DFT results

Compound & Space group & System & Theory & Energy relative to the unstrained cell [meV/atom] & Mean in-plane stress, positive in tension [GPa] \\
\hline
AlGa$_5$N$_6$ & No. 8 & biaxial ε$_∥$ = -2.4%, (001) plane & PBEsol & 15.29 & -9.225 \\
ordered In$_{0.5}$Ga$_{0.5}$P$_{0.5}$As$_{0.5}$ & No. 115 & biaxial ε$_∥$ = -2.4%, (110) plane & PET-OMat-S (machine-learned potential) & 8.711 & -2.372 \\